{"compound": "[Fe(CN)2(H2O)4](aq)", "system": "octahedral, quintet, ligand bound by 2 C; ligand, in any protonation state: cyanide", "method": "B3LYP-D4/C-PCM with 12 explicit outer waters", "average Fe–C bond distance to the ligand [Å]": 2.158, "mean Fe–O(H2O) bond length [Å]": 2.227, "count of donated hydrogen bonds to outer-sphere water": 8, "number of H-bonds accepted from outer-shell waters": 5}